DFT results

compound; space group; case; theory; remark; result
Ir thermal ALD on Ir(111) with a CpIr(CO)2–CH3CH2I–H2 pulse sequence; -; doses: 10 Pa for 2 s then 100 Pa for 10 s then 100 Pa for 10 s, with 5 s purges; a mean-field microkinetic model on r2SCAN+rVV10//rev-vdW-DF2 (worse than guessing on published processes); "this model missed its lab check; the precursor already loosens a ligand as it lands; the model has no sink for the precursor's carbon, so any that stays limits growth; no sign that the precursor is stable"; maximum deposition temperature within the ALD window, scanned from 50 to 400 °C 400 °C
Ta; Im-3m; substitutional Co (Co_Ta); RPBE; the same calculation in PBEsol missed its lab check; "relaxation volume -8.0 Å³; slope of the defect formation energy versus biaxial strain in the (110) plane (tensile positive) 92 meV/%; formation energy change per unit tensile strain under [100] uniaxial stress 23 meV/%"
gas-phase reaction SbCl2(NHtBu) → SbCl2 + NHtBu; -; -; a collision-limit estimate on PBE0-D3(BJ); not checked against measurements; "common logarithm of an upper bound on the high-pressure-limit rate constant in s⁻¹ at 200 °C -8.4; common logarithm of an upper bound on the high-pressure-limit rate constant in s⁻¹ at 300 °C -3.5; common logarithm of an upper bound on the high-pressure-limit rate constant in s⁻¹ at 400 °C 0.0"
a free-standing (100) film of 6 cation layers cut from polar orthorhombic (Pca21) ZrO2; -; polar axis c, with 3 H2O taken up on each face per 26 Å² cell; r2SCAN+rVV10; "not checked against measurements; some molecules are loosely bound and turn easily; sensitive to the arrangement of H"; "percent change in the distance between cation planes 1 and 2 with respect to the bulk (counting from the side with the higher vacuum level) 0.1 %; percent change in the distance between cation planes 2 and 3 with respect to the bulk (counting from the side with the higher vacuum level) 0.0 %; percent change in the distance between cation planes 3 and 4 with respect to the bulk (counting from the side with the higher vacuum level) 0.0 %; percent change in the distance between cation planes 4 and 5 with respect to the bulk (counting from the side with the higher vacuum level) 0.0 %; percent change in the distance between cation planes 5 and 6 with respect to the bulk (counting from the side with the higher vacuum level) 0.1 %"
gas-phase dissociative electron attachment e⁻ + BBr3(PMe3) → BBr3⁻ + PMe3; -; -; ωB97M-V//ωB97X-D3(BJ); not checked against measurements; 0 K thermochemical limit for the reaction 0.72 eV
ferroelectric orthorhombic HfO2; -; C-vacancy pair (C_O–Vac_O), in its lowest form at each charge; DD-r2SCAN; "its two charges lie on unlike sites or axes; not checked against measurements"; "(-4/-2) defect level above the top of the valence band 6.10 eV; d(ET − EV)/dp, -2/-4 level 16 meV/GPa; shift per unit pressure of the (-2/-4) trap depth measured from the conduction band edge, EC − ET -5 meV/GPa"
SiBr_ads → Br_ads + Si_ads step on the Si-terminated Mo3Si(110) surface; -; -; harmonic transition-state theory on RPBE//rev-vdW-DF2; the saddle is mainly another motion than the bond's breaking; "lg(k_fwd/s⁻¹) at 200 °C 8.2; lg(k_fwd/s⁻¹) at 300 °C 8.9; lg(k_fwd/s⁻¹) at 400 °C 9.5; 300 °C reverse rate constant per site at unit coverages, log10(k/s⁻¹) 8.7"
the gas-phase dissociation nPrNH2 → CH3CH2CHNH2 + H; -; parent molecule: propylamine; PBE0-D3(BJ)//ωB97X-D3(BJ); not checked against measurements; bond dissociation energy at 0 K 3.69 eV
gas-phase dissociative electron attachment e⁻ + TeH(iPr) → TeH⁻ + iPr; -; -; ωB97M-V//ωB97X-D3(BJ); not checked against measurements; 0 K thermochemical limit for the reaction 0.03 eV
amorphous In-Zn mixed oxide with a molar In-to-Zn ratio of 2:1; -; "O atom (of a hydroxyl; neighbours Zn at 2.05 Å (which has 4 O), In at 2.21 Å (6 O), Zn at 2.30 Å (5 O); H at 0.996 Å; 1.0 Å from the defect) at interstitial H (charge +1; as a hydroxyl; nearest metals Zn at 2.4 Å, In at 2.7 Å, In at 2.7 Å, Zn at 2.8 Å and In at 2.9 Å)"; HSE06 on r2SCAN geometries; "such values missed their lab check; a learned potential made the glass; includes a lasting rearrangement of the glass"; "nuclear quadrupole coupling constant C_Q of ¹⁷O -4.40 MHz; η (EFG) 0.58"
Rh_Mo in free-standing monolayer 2H-MoS2; -; -; HSE06; "a hybrid suits the metal reservoir poorly; a lower bound, as the guest's own compounds aren't counted; not checked against measurements"; "energy of formation when neutral, molybdenum-rich, taking rhodium from its fcc crystal 4.01 eV; energy of formation when neutral, sulfur-rich, taking rhodium from its fcc crystal 1.09 eV"
α-quartz SiO2(0001) surface with 9.7 geminal OH groups per nm²; -; etch step (*O)2SiF(OH) + HF(g) + NH3(g) → (*O)2SiF2 + H2O(g) + NH3(g) (HF replacing OH, with NH3 as the proton's relay), 1.44 nm² cell; HSE06-D3(BJ)//r2SCAN+rVV10 with a CCSD(T) cluster correction; not checked against measurements; "energy of the separated products relative to the separated reactants 0.09 eV; relative energy of the adsorbed product state (separated reactants = 0) -0.62 eV; ΔE for desorbing both volatile reaction products 0.71 eV"
InGaZnO4; P2/m; Hg-on-Ga substitution (Hg_Ga), Ga and Zn ordered in rows, charge 0, spin 1/2, about Cs symmetry, nucleus: O with 1 Ga at 1.85 Å, 2 Zn at 1.95 to 2.18 Å and 1 Hg at 2.21 Å, 2.88 Å from the atom with the most spin, mean of 2 alike; DD-PBE0 on HSE06 geometries; -; "¹⁷O isotropic hyperfine coupling constant -17.2 MHz; ¹⁷O dipolar hyperfine coupling T (A∥ = a_iso + 2T) -17.5 MHz; ¹⁷O quadrupole coupling constant 4.15 MHz; atomic spin population (Voronoi partitioning) 0.099 electrons"
amorphous indium gallium zinc oxide with an atomic ratio of In:Ga:Zn = 1:2:1; -; "Zn atom (bonded to 4 O; 3.04 Å from the defect) at an O vacancy holding one H (charge -1; as H on metal; the missing O was bonded to 3 Ga; nearest metals Ga at 1.4 Å, Zn at 2.0 Å, Ga at 2.3 Å, Zn at 3.0 Å and Ga at 3.2 Å)"; LAK on r2SCAN geometries; "such values missed their lab check; a learned potential made the glass; metals trap two of the electrons, and in HSE06 such forms are almost never as stable as charge +1"; zinc-67 quadrupolar coupling C_Q -20.1 MHz
prereaction complex for the addition MoO2Cl2(g) + NH3(g) → Mo(NH2O)(OH)Cl2(g); -; singlet; r2SCAN-D4//ωB97X-D3(BJ); not checked against measurements; ΔH(298 K) relative to separated reactants -67.8 kJ mol⁻¹
H interstitial in amorphous In-Ga-Zn-O (In:Ga:Zn = 3:1:1); -; charge -1, with H bonded to Zn at 1.63 Å, Ga at 1.79 Å, and 2.47 Å from the nearest O; r2SCAN; "a learned potential made the glass; this method's wavenumbers just missed their lab check"; "ω_max of H (harmonic) 1568 cm^-1; H Bader charge -0.44 e"
Al3O3N in non-crystalline form; -; reaction Al-O + H2O → Al-OH + H-O of one molecule with one Al-O bond, at one 1.85 Å bond picked for a low transition state, with the attacked Al bonded to 4 O and 1 N, and the leaving O to 3 Al at angles of 132° and 139° to the bond; rev-vdW-DF2 on r2SCAN+rVV10 geometries; "barely checked against measurements; a learned potential made the glass; other bonds change too; probably about 0.2 eV too low, to judge by coupled cluster on molecules; the search is unsure in glasses with a metal; a higher saddle may lie on the way"; transition-state energy relative to the gas-phase molecule and pristine glass 0.28 eV
clean W(100); -; one impact of a neutral 25 eV He atom, incident along the normal, on a line that passes 1.18 Å from W at the top and 1.37 Å from W 1.5 Å below the top, slab at 0 K, at the moment of the greatest force on the projectile; r2SCAN molecular dynamics; one trajectory, not a mean; "net force on the projectile 70.9 eV/Å; separation between the projectile and its nearest W neighbour 1.06 angstrom; instantaneous penetration depth of the projectile from the topmost host atom (negative above it) 0.36 angstrom; projectile kinetic energy Ek 3.01 eV"
NiAl; Pm-3m; off-center C_Ni; r2SCAN; not checked against measurements; "ΔEf relative to the most stable C site (Ni-rich limit set by E_f = 0 for a native defect) 0.94 eV; ΔEf relative to the most stable C site (Al-rich limit set by E_f = 0 for a native defect) 0.00 eV; defect formation energy relative to the lowest-energy C site, with chemical potentials halfway between their extremes 0.15 eV"
c-C5H5(a) + O(a) → c-[CCHCHCHCH](a) + OH(a) on Mo(321); -; -; rev-vdW-DF2; this method missed its lab check; barrier height from the separately adsorbed reactants 1.18 eV
dissociative electron attachment to gas-phase Ir(NH2)2 producing Ir(NH2)⁻ and NH2; -; -; r2SCAN-D4//ωB97X-D3(BJ); not checked against measurements; 0 K thermochemical limit for the reaction 2.72 eV
reaction Ti(CH3)2(Cp)* → Ti(CH3)2* + (Cp)* on Si-terminated C49-TiSi2(021) (axes a < c < b); -; -; harmonic transition-state theory on optB88-vdW//rev-vdW-DF2; the same calculation in rev-vdW-DF2 missed its lab check on barriers; "lg(k_fwd/s⁻¹) at 200 °C -2.9; lg(k_fwd/s⁻¹) at 300 °C 0.1; lg(k_fwd/s⁻¹) at 400 °C 2.2"
S interstitial at the asymmetric Σ75 (3 -4 0)/(2 -11 10) grain boundary in fcc Cu (misorientation 52.2°); -; site ranked 1 of 62 from the most stable by a learned potential, 1.04 solute atoms per nm²; RPBE; "not checked against measurements; the solute changed the boundary's structure"; ΔE_seg (reference: solute at its most stable site in bulk Cu, negative = favourable) -0.93 eV
undercoordinated Si atom with three Si neighbours near the interface of a HfO2/SiO2 stack on Si(001); -; 0.6 Å into the Si from interface 4, the lower (001) face of Si against SiO2, total charge 0, reaction: Si• + NH3 → Si-NH2 + H; r2SCAN + transition-state theory with a kT/h prefactor; "one path at one site in one model; the released atom ends up bonded, not free; the bonds that change differ from those named; the products have a lower arrangement; not checked against measurements"; "log10 of the ZPE-corrected reverse rate constant in s⁻¹ at 125 °C 9.7; log10 of the ZPE-corrected reverse rate constant in s⁻¹ at 400 °C 11.2"
polar orthorhombic (Pca21) HfO2 with Gd on 6.25% of the cation sites and Ta on 6.25% of the cation sites; -; stress-free, one quasi-random Hf28Gd2Ta2O64 cell, uniform polarization reversal with the polar and spacer layers swapping roles; r2SCAN; "not checked against measurements; another path to the same state is lower"; energy barrier for polarization reversal 51.8 meV per formula unit
amorphous indium gallium zinc oxide with an atomic ratio of In:Ga:Zn = 3:1:2; -; Zn atom (bonded to 5 O at 1.97 to 2.15 Å), defect-free, quenched sample 7; LAK on r2SCAN geometries; "such values missed their lab check; a learned potential made the glass"; zinc-67 quadrupolar coupling C_Q -16.3 MHz
monoclinic (P21/c) ZrO2 with La on 12.5% of the cation sites and compensating vacancies on 3.12% of the O sites, with the dopants filling adjacent cation planes in turn, normal to the polar phase's b axis; -; stress-free, Zr28La4O62 cell; HSE06; not checked against measurements; "shortest axis of the pseudocubic unit cell 5.226 angstrom; median of the three pseudocubic lattice parameters 5.227 angstrom; longest edge of the pseudocubic cell 5.361 angstrom"
N + Br system (two neutral atoms in free space); -; lowest electronic state found, relative to the separate atoms; scalar-relativistic PBE0; not checked against measurements; "V(r = 0.125 Å) 11489.0 eV; V(r = 0.15 Å) 8269.1 eV; V(r = 0.2 Å) 4749.6 eV; V(r = 0.25 Å) 3045.1 eV; V(r = 0.3 Å) 2064.8 eV; V(r = 0.35 Å) 1412.4 eV"
gas-phase ion-pair formation e⁻ + Pd(acac) → Pd⁺ + acac⁻ + e⁻; -; acac: acetylacetonato; B2GP-PLYP-D3(BJ)//ωB97X-D3(BJ); not checked against measurements; 0 K thermochemical limit for the reaction 8.14 eV
[Cr(C3H4N2)(H2O)5]³⁺(aq); -; "octahedral, quartet, ligand bound by 1 ring N, protonated at ring N; ligand, in any protonation state: pyrazole"; ωB97M-V/SMD//B3LYP-D4 with no outer waters; -; "intrinsic atomic orbital (IAO) charge of the Cr atom 1.59 e; intrinsic atomic orbital charge on the pyrazole ligand 0.31 e; mean IAO charge of the aqua ligands 0.22 e; maximum hydrogen IAO charge 0.458 e; spin population ρs(Cr) 2.95"
Si–O bond cleavage in the borosilicate glass cluster model SiF3–OB(OH)3⁻ by aqueous OH⁻; -; 3 further explicit waters, etchant at 1 mol/L, a second alternative to the lowest path found, associative path; ωB97M-V/C-PCM//B3LYP-D4; "this method missed its lab check; continuum solvation is poor at so high a charge"; ΔG‡ at 25 °C (maximum rise in G from the reactants or any prior minimum) 64.4 kJ mol⁻¹
wurtzite ZnO; P63mc; Ag on Zn's site next to interstitial Zn, charge +1, atom: O with 4 Zn at 1.94 to 2.31 Å and 1 Ag at 2.12 Å, 2.1 Å from the defect; HSE06 ΔSCF on r2SCAN geometries; such values missed their lab check; O 1s core-level binding energy shift from the defect-free crystal -0.14 eV